C6H6N2O2S (space group P21/c)
functional: r²SCAN+rVV10
hole effective mass along the c axis: 1.4 m0
b-axis hole mass mh,b: 7.4 m0

Al2BaSe4 (space group I422)
functional: r²SCAN+rVV10
effective hole mass parallel to the ab plane: 1.6 m0
hole effective mass along the c axis: 1.4 m0

Mn2CaTl3Cl9 (space group P-3m1)
functional: r²SCAN+U+rVV10
effective hole mass parallel to the ab plane: 5.3 m0
hole effective mass along the c axis: 21 m0

ZnBa2AsP (space group Pmmn)
functional: r²SCAN+rVV10
hole eff. mass (a direction): 0.14 m0
b-axis hole mass mh,b: 1.4 m0
hole effective mass along the c axis: 5.8 m0

SrSnS3 (space group Pnma)
functional: DFT-r2SCAN
b-axis hole mass mh,b: 0.68 m0
hole eff. mass (a direction): 0.70 m0
hole effective mass along the c axis: 34 m0

Pd2ZrMgSb2 (space group I-42d)
functional: DFT-r2SCAN
effective hole mass parallel to the ab plane: 0.38 m0
hole effective mass along the c axis: 0.29 m0

CsSbS2O8 (space group P2_12_12_1)
functional: DFT-r2SCAN
hole eff. mass (a direction): 6.4 m0

Na2VCO7P (space group P2_1)
functional: r²SCAN+U
b-axis hole mass mh,b: 3.2 m0
hole effective mass at 10° from the a axis: 22 m0
hole effective mass at 10° from the c* axis: 35 m0

AgLiS4O14 (space group P-1)
functional: DFT-r2SCAN
hole effective mass at 14° from [111]: 13 m0
hole effective mass at 18° from [11−1]: 21 m0
hole effective mass at 11° from [1−10]: 31 m0

NpCuLiS3 (space group Cmcm)
functional: DFT-r2SCAN
hole eff. mass (a direction): 2.5 m0
b-axis hole mass mh,b: 7.8 m0
hole effective mass along the c axis: 9.6 m0

Ni5P6TeO24 (space group R3)
functional: r²SCAN+U
effective hole mass parallel to the ab plane: 7.3 m0

C19H19NS (space group P2_1)
functional: r²SCAN+rVV10
b-axis hole mass mh,b: 6.1 m0
hole eff. mass (a direction): 18 m0

OsGaSrO5 (space group C2/c)
functional: DFT-r2SCAN
effective mass of holes at 3° to the c-axis: 0.89 m0
effective mass of holes at 3° to the bc-plane normal: 9.5 m0
b-axis hole mass mh,b: 39 m0

Na3Pm2B3O9 (space group Amm2)
functional: DFT-r2SCAN
hole eff. mass (a direction): 1.7 m0
hole effective mass along the c axis: 4.5 m0
b-axis hole mass mh,b: 7.0 m0

TiCrAgS4 (space group Cm)
functional: DFT-r2SCAN
hole effective mass at 14° from the c* axis: 0.40 m0
b-axis hole mass mh,b: 1.3 m0
hole effective mass at 14° from the a axis: 1.6 m0

Ta4Co3Se12 (space group P-1)
functional: r²SCAN+rVV10
hole effective mass at 2° from the a axis: 0.16 m0
effective mass of holes at 2° to the ac-plane normal: 5.1 m0
hole effective mass mh* normal to the (001) plane: 11 m0